| Formula | Symmetry | Functional | Elastic stiffness C11 [GPa] | Elastic stiffness C12 [GPa] | Elastic stiffness C13 [GPa] | Elastic stiffness C22 [GPa] | Elastic stiffness C23 [GPa] | Elastic stiffness C33 [GPa] |
|---|---|---|---|---|---|---|---|---|
| Y5Rh6In | Immm | DFT-r2SCAN | 180 | 95.1 | 92.8 | 175 | 97.7 | 179 |